DFT results

cubic Sc₂PtAg (No. 225), wavelength: 633, thickness: 10; DFT-PBEsol; CIELAB b*: 12; C*: 16; integrated solar absorptance A_sol of an optically flat surface: 42 %; visible light transmittance of a film 10 nm thick: 57 %; width of the photon-energy interval showing hyperbolic behaviour: 0.00 eV; ΔR between polarizations at 633 nm: 0 points
tetragonal B₂CN (No. 115); DFT-r2SCAN; ΔHf: -0.4 eV per atom
hexagonal V₂Be₃B (No. 194); DFT-r2SCAN; ΔHf: -0.3 eV per atom
rhombohedral LaThP₂ (No. 166); PBEsol, at 300 K with vibrations; atomic volume at 300 K with phonon contributions (PBEsol): 25.64 Å³/atom
hexagonal Ni₃GaTe₂ (No. 194); a sum over the Fermi surface (r²SCAN on LDA's structure, without spin-orbit coupling); directionally averaged Drude plasma energy: 4.18 eV; minimum plasma energy ħω_p over all directions: 2.00 eV; maximum plasma frequency over all directions: 4.92 eV; rms electron velocity at the Fermi level: 4.43 10⁵ m/s; ρ0λ: 13.9 10⁻¹⁶ Ω m²; best-axis ρλ product: 10.2 10⁻¹⁶ Ω m²
Ba3SrAs2 (P-3m1); DFT-r2SCAN; calculated E_gap: 0.0 eV
hexagonal AlCl₃O₃ (No. 176); r²SCAN+D4; average volume per atom: 20 Å³/atom
Ga2Al4O9 (C2/c), temperature: 300, bands: hse06, carriers: holes, doping: 19; strained cells' stresses (r²SCAN); longitudinal modulus CL as entered in AMSET: 434 GPa